Calculated properties

r2SCAN run on InAlP2 [P-4m2, tetragonal], gadolinium at the indium position (GdIn) finished: nearest-neighbour Gd–P distance, charge state 0 = 2.69 Å, displacement of Gd from the lattice site in charge state 0 = 0.03 Å